DFT results

Co3 Pd2 V1 (C2/m) by PBEsol (remark: doubtful) -> net moment 0.49 μB/atom
carbon disulphide (Pnma), at 1 GPa by HSE06+D3 -> longest distance from S to its first shell of neighbours 1.541 Å, change in volume -15.50 %
Mg2GdCu (I4/mmm), on the lattice of Mg2GdAg by PBEsol -> bulk modulus 39 GPa
Mo2 Ta3 W3 (Immm), +1.2% uniaxial strain parallel to [001] by HISS -> density of states within about 0.2 eV of the Fermi level 0.459 states/eV per atom, energy relative to the unstrained cell 2.264 meV/atom, uniaxial stress, positive in tension 3.521 GPa
Ca1 Sn4 Zn1 (Immm) by PET-OMat-S (machine-learned potential) -> bulk modulus 40 GPa
Ir1 Mn1 Rh1 V1 (Pmmm), biaxial ε$_{∥}$ = +4.5%, (001) plane by LDA (remark: doubtful) -> magnetocrystalline anisotropy per volume (positive for an easy axis) -2.248 MJ/m³
Cu1 Ir2 Zr3 (Cmmm) by optB88-vdW -> density of states within about 0.2 eV of the Fermi level 0.672 states/eV per atom
Bi2 Cs1 K4 Li1 (P3m1) by MACE-MPA-0 (machine-learned potential) -> energy of formation -0.32 eV/atom
BaCuBiS3 (P21/m), -0.75% uniaxial strain along [010] by PBEsol (remark: doubtful) -> hole mass (harmonic mean over directions) 1.393 m_e
mercury(I) fluoride (Fm$\bar{3}$m) by HSE06+D3(BJ) -> calculated band gap 0.00 eV
Sn2Ge3Se2Te3 (Imm2), +1.5% uniaxial strain along [001] by r2SCANh -> calculated band gap 0.38 eV
Ir1 Pd3 Y2 (R$\bar{3}$m) by PBEsol -> energy of formation -0.76 eV/atom